Simulation summary

| compound | space group | case | functional | result |
|---|---|---|---|---|
| C28H16Br4N4 | P-1, No. 2 | - | r2SCAN+rVV10 | average volume per atom 11.6 Å³/atom |
| Fe2Rh | Cmmm, No. 65 | - | DFT-r2SCAN | Fe-3d N(EF) per eV per Fe atom 0.20; Rh-4d N(EF) per eV per Rh atom 0.11 |
| SrCu3Ga2 | P6/mmm, No. 191 | - | DFT-r2SCAN | first-neighbor distance r(Cu–Ga) 2.53 Å; first-neighbor distance r(Sr–Ga) 3.14 Å |
| RaYAgS3 | C2/m, No. 12 | - | r2SCAN+rVV10 | energy offset between the first and second valence bands 0.44 eV |
| Na4Er3YSe8 | R-3m, No. 166 | - | r2SCAN+rVV10 | CBM effective mass 0.53 m_0 |
| SrCa2IrO5 | Immm | - | DFT-HSE06 | calculated Eg^dir 0.95 eV |
| CuVO3F | P-1, No. 2 | - | r2SCAN+U | mean Cu spin moment together with the spin it induces in its surroundings 1 μ_B |
| LuRuH4 | Ama2 | - | DFT-r2SCAN | unscreened Drude plasma frequency ħω_p 3.77 eV; unscreened plasma energy (minimum over polarisation directions) 1.13 eV; lowest plasmon frequency 2.14 eV; optical transparency window width ΔE above the plasmon 0.00 eV; percentage of solar radiation absorbed by an opaque slab 59 %; T_lum (film thickness 10 nm) 51 % |
| MgCo5MnO12 | P1, No. 1 | - | r2SCAN+U+rVV10 | saturation magnetic polarisation Js 0.12 T |
| Ca2Pd2ZnAl | Ibam, No. 72 | - | DFT-r2SCAN | elastic constant C11 78.6 GPa; elastic constant C12 49.5 GPa; elastic constant C13 43.3 GPa; elastic constant C22 71.5 GPa; elastic constant C23 49.5 GPa; elastic constant C33 77.7 GPa |
| IrBr2Cl | C2/m, No. 12 | 193Ir Mössbauer spectrum | r2SCAN+rVV10 | isomer shift (IS) at the Ir site relative to Ir metal -1.70 mm/s |
| Mn3Fe3Ge2 | P-6m2, No. 187 | - | DFT-r2SCAN | density of electronic states at εF 0.57 per eV per atom |